Simulation summary

Formula & Space group & Functional & Result \\
\hline
Sc3CoAl & C2/m & r2SCAN & states at the Fermi level per eV per atom of its element (Sc 3d) 0.74; states at the Fermi level per eV per atom of its element (Co 3d) 0.55; states at the Fermi level per eV per atom of its element (Al 3p) 0.41 \\
CaY3Pt8 & P3m1 & r2SCAN & states at the Fermi level per eV per atom of its element (Ca 3d) 0.24; states at the Fermi level per eV per atom of its element (Y 4d) 0.56; states at the Fermi level per eV per atom of its element (Pt 5d) 0.36 \\
YbMn2 & Ama2 & r2SCAN & states at the Fermi level per eV per atom of its element (Yb 5d) 0.80; states at the Fermi level per eV per atom of its element (Yb 4f) 0.82; states at the Fermi level per eV per atom of its element (Mn 3d) 0.51 \\
Li8La7Ge10 & Cmmm & r2SCAN & states at the Fermi level per eV per atom of its element (La 5d) 0.25; states at the Fermi level per eV per atom of its element (La 4f) 0.049; states at the Fermi level per eV per atom of its element (Ge 4s) 0.005; states at the Fermi level per eV per atom of its element (Ge 4p) 0.21 \\
Ti2TaW6 & C2/m & r2SCAN & states at the Fermi level per eV per atom of its element (Ti 3d) 1.28; states at the Fermi level per eV per atom of its element (Ta 5d) 0.86; states at the Fermi level per eV per atom of its element (W 5d) 0.51 \\
La6P5F & C2/m & r2SCAN+rVV10 & states at the Fermi level per eV per atom of its element (La 5d) 0.46; states at the Fermi level per eV per atom of its element (La 4f) 0.060; states at the Fermi level per eV per atom of its element (P 3p) 0.064; states at the Fermi level per eV per atom of its element (F 2p) 0.022 \\
FeCo2Al3 & P4/mmm & r2SCAN & states at the Fermi level per eV per atom of its element (Fe 3d) 0.46; states at the Fermi level per eV per atom of its element (Co 3d) 0.23; states at the Fermi level per eV per atom of its element (Al 3p) 0.086 \\
HfTa5C4 & C2/m & r2SCAN & states at the Fermi level per eV per atom of its element (Hf 5d) 0.18; states at the Fermi level per eV per atom of its element (Ta 5d) 0.43; states at the Fermi level per eV per atom of its element (C 2p) 0.070 \\
SrPdPtBi2 & P21/m & r2SCAN+rVV10 & states at the Fermi level per eV per atom of its element (Sr 4d) 0.33; states at the Fermi level per eV per atom of its element (Pd 4d) 0.20; states at the Fermi level per eV per atom of its element (Pt 5d) 0.37; states at the Fermi level per eV per atom of its element (Bi 6s) 0.041; states at the Fermi level per eV per atom of its element (Bi 6p) 0.46 \\
Sc12Co6Zn & Im-3 & r2SCAN & states at the Fermi level per eV per atom of its element (Sc 3d) 0.88; states at the Fermi level per eV per atom of its element (Co 3d) 0.56; states at the Fermi level per eV per atom of its element (Zn 3d) 0.006 \\
Sc6Ni7Al16 & Fm-3m & r2SCAN & states at the Fermi level per eV per atom of its element (Sc 3d) 1.18; states at the Fermi level per eV per atom of its element (Ni 3d) 0.41; states at the Fermi level per eV per atom of its element (Al 3p) 0.26 \\
La3Rh6Bi5 & Pmmn & r2SCAN & states at the Fermi level per eV per atom of its element (La 5d) 0.50; states at the Fermi level per eV per atom of its element (La 4f) 0.090; states at the Fermi level per eV per atom of its element (Rh 4d) 0.65; states at the Fermi level per eV per atom of its element (Bi 6s) 0.023; states at the Fermi level per eV per atom of its element (Bi 6p) 0.33 \\
VNi6Pd & P4/mmm & r2SCAN & states at the Fermi level per eV per atom of its element (V 3d) 0.90; states at the Fermi level per eV per atom of its element (Ni 3d) 1.18; states at the Fermi level per eV per atom of its element (Pd 4d) 0.72 \\
LaAu4 & I4/mmm & r2SCAN & states at the Fermi level per eV per atom of its element (La 5d) 0.54; states at the Fermi level per eV per atom of its element (La 4f) 0.079; states at the Fermi level per eV per atom of its element (Au 5d) 0.055 \\
Y3Os8B6 & Fmmm & r2SCAN & states at the Fermi level per eV per atom of its element (Y 4d) 0.29; states at the Fermi level per eV per atom of its element (Os 5d) 1.05; states at the Fermi level per eV per atom of its element (B 2p) 0.15 \\
EuNiB3O7 & Cmme & r2SCAN+U & states at the Fermi level per eV per atom of its element (Eu 5d) 0.008; states at the Fermi level per eV per atom of its element (Eu 4f) 1.75; states at the Fermi level per eV per atom of its element (Ni 3d) 0.18; states at the Fermi level per eV per atom of its element (B 2p) 0.003; states at the Fermi level per eV per atom of its element (O 2p) 0.088 \\
Pt2ZrSi & Cmcm & r2SCAN & states at the Fermi level per eV per atom of its element (Pt 5d) 0.25; states at the Fermi level per eV per atom of its element (Zr 4d) 0.57; states at the Fermi level per eV per atom of its element (Si 3p) 0.26 \\
CaAu2Zn5 & Immm & r2SCAN & states at the Fermi level per eV per atom of its element (Ca 3d) 0.49; states at the Fermi level per eV per atom of its element (Au 5d) 0.055; states at the Fermi level per eV per atom of its element (Zn 3d) 0.006 \\
TmRhGe & Pnma & r2SCAN & states at the Fermi level per eV per atom of its element (Tm 5d) 0.38; states at the Fermi level per eV per atom of its element (Rh 4d) 0.34; states at the Fermi level per eV per atom of its element (Ge 4s) 0.023; states at the Fermi level per eV per atom of its element (Ge 4p) 0.27 \\
NaEuB12 & Fm-3m & r2SCAN & states at the Fermi level per eV per atom of its element (Eu 5d) 0.020; states at the Fermi level per eV per atom of its element (Eu 4f) 0.95; states at the Fermi level per eV per atom of its element (B 2p) 0.063 \\
Ca4IrSn8 & Pmm2 & r2SCAN & states at the Fermi level per eV per atom of its element (Ca 3d) 0.40; states at the Fermi level per eV per atom of its element (Ir 5d) 0.56; states at the Fermi level per eV per atom of its element (Sn 5s) 0.065; states at the Fermi level per eV per atom of its element (Sn 5p) 0.45 \\
Y2Ti4Cu3N3 & C2/c & r2SCAN & states at the Fermi level per eV per atom of its element (Y 4d) 0.67; states at the Fermi level per eV per atom of its element (Ti 3d) 0.97; states at the Fermi level per eV per atom of its element (Cu 3d) 0.16; states at the Fermi level per eV per atom of its element (N 2p) 0.10 \\
Ti5Ir4Ga & P4/mmm & r2SCAN & states at the Fermi level per eV per atom of its element (Ti 3d) 1.26; states at the Fermi level per eV per atom of its element (Ir 5d) 0.61; states at the Fermi level per eV per atom of its element (Ga 4s) 0.017; states at the Fermi level per eV per atom of its element (Ga 4p) 0.097 \\
Nb2MnIr5 & Amm2 & r2SCAN & states at the Fermi level per eV per atom of its element (Nb 4d) 0.29; states at the Fermi level per eV per atom of its element (Mn 3d) 0.46; states at the Fermi level per eV per atom of its element (Ir 5d) 0.31 \\
Ta4InC2As & P-6m2 & r2SCAN & states at the Fermi level per eV per atom of its element (Ta 5d) 0.63; states at the Fermi level per eV per atom of its element (In 5s) 0.026; states at the Fermi level per eV per atom of its element (In 5p) 0.16; states at the Fermi level per eV per atom of its element (C 2p) 0.076; states at the Fermi level per eV per atom of its element (As 4s) 0.022; states at the Fermi level per eV per atom of its element (As 4p) 0.12 \\
Rb2PtNpO6 & I4/mmm & r2SCAN & states at the Fermi level per eV per atom of its element (Pt 5d) 0.79; states at the Fermi level per eV per atom of its element (Np 6d) 0.025; states at the Fermi level per eV per atom of its element (Np 5f) 0.29; states at the Fermi level per eV per atom of its element (O 2p) 0.18 \\
Ag2Al & Cm & r2SCAN & states at the Fermi level per eV per atom of its element (Ag 4d) 0.047; states at the Fermi level per eV per atom of its element (Al 3p) 0.32 \\
CoRuTe4 & P21/c & r2SCAN & states at the Fermi level per eV per atom of its element (Co 3d) 0.46; states at the Fermi level per eV per atom of its element (Ru 4d) 0.39; states at the Fermi level per eV per atom of its element (Te 5s) 0.024; states at the Fermi level per eV per atom of its element (Te 5p) 0.23 \\
Ti2WSi2 & P4/mbm & r2SCAN & states at the Fermi level per eV per atom of its element (Ti 3d) 0.44; states at the Fermi level per eV per atom of its element (W 5d) 0.44; states at the Fermi level per eV per atom of its element (Si 3p) 0.070 \\
MgNbCoIr & F-43m & r2SCAN & states at the Fermi level per eV per atom of its element (Nb 4d) 0.61; states at the Fermi level per eV per atom of its element (Co 3d) 0.32; states at the Fermi level per eV per atom of its element (Ir 5d) 0.26 \\
PdAgAu & C2 & r2SCAN & states at the Fermi level per eV per atom of its element (Pd 4d) 0.37; states at the Fermi level per eV per atom of its element (Ag 4d) 0.038; states at the Fermi level per eV per atom of its element (Au 5d) 0.083 \\
La6IrSn2 & P-62m & r2SCAN & states at the Fermi level per eV per atom of its element (La 5d) 1.08; states at the Fermi level per eV per atom of its element (La 4f) 0.11; states at the Fermi level per eV per atom of its element (Ir 5d) 0.33; states at the Fermi level per eV per atom of its element (Sn 5s) 0.029; states at the Fermi level per eV per atom of its element (Sn 5p) 0.29 \\